YScO₄ (Cm), -0.5% biaxial strain in the (001) plane
functional: GGA-PBEsol
cell volume per atom: 11.5 A^3/atom

Mg₃Zn₃S₄Te₂ (P3m1)
functional: BEEF-vdW
cell volume per atom: 25.2 A^3/atom

TaTiMn4B2 (Amm2), +2.4% uniaxial strain along [100]
functional: r2SCAN meta-GGA
remark: doubtful
cell volume per atom: 11.7 A^3/atom

PdNi₂AuIn₂ (Cmmm)
functional: GGA-PBEsol
cell volume per atom: 17.4 A^3/atom

YSc₂P₃ (I4/mmm)
functional: r2SCAN meta-GGA
cell volume per atom: 20.3 A^3/atom

C7Cl9N (Fdd2)
functional: rVV10
cell volume per atom: 19.7 A^3/atom

Al₄Co₅ (I4/mmm)
functional: GAM
cell volume per atom: 12.1 A^3/atom

In₂Al₆P₅As₃ (P3m1)
functional: r2SCAN meta-GGA
cell volume per atom: 22.6 A^3/atom

CdHgBeTe₃ (I4mm), at 1 GPa
functional: GGA-PBEsol
cell volume per atom: 24.1 A^3/atom

Sr₃PbCu₂O₆ (P-1), P-1 order with 44% unlike pairs
functional: HSE06 hybrid DFT
remark: doubtful: this method may have relaxed the cell to another structure than the given one
cell volume per atom: 14.8 A^3/atom

Ni₅PbSi (P4/mmm)
functional: r2SCAN meta-GGA
cell volume per atom: 12.8 A^3/atom

WIr₄ (I4/m)
functional: r2SCAN meta-GGA
cell volume per atom: 14.6 A^3/atom